| formula | symmetry | system | theory | remark | result |
|---|---|---|---|---|---|
| Hf3ZrTi2N6 | P4/mmm | - | r²SCAN | - | volume 11.1 Å³/atom |
| ScSbO4 | Cmmm | - | r2SCAN0 | - | calculated energy gap 4.51 eV |
| BaAl2Si2 | P-3m1 | - | PET-OMat-S (machine-learned potential) | - | Hill shear modulus 23.04 GPa; isotropic Young's modulus in the Voigt–Reuss–Hill (VRH) scheme 60.04 GPa; C11 92.95 GPa; C12 26.40 GPa; C13 32.26 GPa; C33 89.58 GPa |
| InGaS2 | I4/mcm | - | LDA | without LO-TO splitting | highest-frequency Γ mode without LO–TO splitting 383 cm-1 |
| Ac2YTl3Te6 | C2/m | - | GGA-PBEsol | - | volume 36.6 Å³/atom |
| ZrHf2S2Se4 | P3m1 | - | SCAN+rVV10 | - | formation enthalpy -1.60 eV atom⁻¹ |
| Zn3Pb2SiP6 | C2 | - | PBEsol+D3(BJ) | - | DOS near E_F (about ±0.4 eV) 0.085 states/eV per atom |
| AgCuSb | F-43m | -4.5% biaxial strain in the (001) plane | BEEF-vdW | without LO-TO splitting | highest-frequency Γ mode without LO–TO splitting 176 cm-1 |
| KLiF2 | R-3m | - | r²SCAN | - | formation enthalpy -2.81 eV atom⁻¹ |
| RbCl2F | P4/mmm | +1% uniaxial strain along [100] | SCAN | - | volume 26.7 Å³/atom |
| LiCu3 | Pm-3m | - | PET-OMAD-S (machine-learned potential) | - | lowest zone-center optical phonon frequency (negative if imaginary) 173.7 cm-1 |
| YPd2AgGa2 | P-3m1 | - | PET-OMat-S (machine-learned potential) | without LO-TO splitting | highest-frequency Γ mode without LO–TO splitting 192 cm-1 |